First-principles data

Li2CaSiO4 (space group I-42m), neutral Ca vacancy, 32-atom cell by r²SCAN => total magnetic moment per cell 2 μB, highest spin magnetic moment among all atomic sites 0.279 μB
Mo3S4Se2, I substituting for S (site 3 of 4) in a sheet, 1 in 12 by PBE => total magnetic moment per cell 1 μB, highest spin magnetic moment among all atomic sites 0.404 μB
KZnP (space group #194), In_Zn, biaxial ε∥ = -1% on (0001), doping level 1/8 by r²SCAN (remark: doubtful: the moment doesn't fit the electron count, so bands are partly filled on this k-mesh) => total magnetic moment per cell 0.891 μB, highest spin magnetic moment among all atomic sites 0.099 μB
InGaO₃ (space group #161), Cd_In, 12.5% Cd-doped by PBEsol => total magnetic moment per cell 0.999 μB, highest spin magnetic moment among all atomic sites 0.097 μB
InFe₃O₆ (space group #146), Mg_In, sublattice concentration 1/4 by optB88-vdW => total magnetic moment per cell 19 μB, highest spin magnetic moment among all atomic sites 3.652 μB
Ge₂SiN₄ (space group #122), neutral V_Ge, 28-atom simulation cell by LDA => total magnetic moment per cell 4 μB, highest spin magnetic moment among all atomic sites 0.240 μB
GaAl5P3As3 (space group P3m1), S substituting for P (site 1 of 3), 1 in 9 by r²SCAN (remark: doubtful) => total magnetic moment per cell 0.499 μB, highest spin magnetic moment among all atomic sites 0.016 μB
ordered Mg₂Ge₀.₅Si₀.₅O₄ (space group #156), Ag_Mg (site 2 of 2), 12.5% Ag-doped by PBE+D3 => total magnetic moment per cell 1 μB, highest spin magnetic moment among all atomic sites 0.445 μB